compound & symmetry & functional & remark & result & measured \\
\hline
LiUO3 & R3c & DFT (r2SCAN) & - & compression modulus 93 GPa & - \\
YFeCo & Imma & DFT (r2SCAN) & - & largest local moment 2.71 Bohr magnetons; net magnetization 0.75 T; absolute DOS spin polarization at EF 40 %; FM stabilisation energy against the most favourable competing order 113 meV per magnetic atom & - \\
chalcopyrite ZnSnAs2 & - & r²SCAN+rVV10 & - & net magnetization 0.00 μ_B/atom & - \\
antifluorite Rb2O & Fm-3m & DFT (r2SCAN) & - & density ρ 4.04 g/cm^3; E_hull (compound itself excluded from the hull) -129 meV/atom; atomization energy per atom 2.50 eV per atom & density 4 g/cm³, cohesive energy 179.8 kcal/mol (experimental atomization energy per formula unit) \\
MnAl5 & C2/m & PBEsol+DMFT at 600 K with a fixed double counting & - & magnetic-ion contribution to the states at the poorer edge of the DMFT gap (0 if there is no gap or a wide band sets it) 0.00 % & - \\
Li2PdGa & F-43m & r²SCAN+rVV10 & - & compression modulus 78 GPa & - \\
Sc2NbNi9 & P4/mmm & DFT (r2SCAN) & the magnetic order is undecided & net magnetization 0.02 μ_B/atom & - \\
A-La2O3 & - & G0W0 with the Bethe-Salpeter equation (from r²SCAN) & - & lowest G₀W₀-BSE excitation energy at Q = 0 5.45 eV; calculated electron–hole binding energy counted in the optical gap E_opt 0.46 eV & - \\
Zr2SnC MAX phase & P63/mmc & DFT (r2SCAN) & - & formation energy from the elements -0.88 eV per atom & - \\
Sc3Fe2Si3 & Cmcm & DFT (r2SCAN) & - & largest local moment 1.81 Bohr magnetons; net magnetization 0.00 T; absolute DOS spin polarization at EF 0.00 %; FM stabilisation energy against the most favourable competing order -85 meV per magnetic atom & - \\
CuVSb2S6 & P1 & r²SCAN+rVV10 & - & formation energy from the elements -0.43 eV per atom & - \\
La2SnSe5 & Pbam & r²SCAN+rVV10 & - & compression modulus 71 GPa & - \\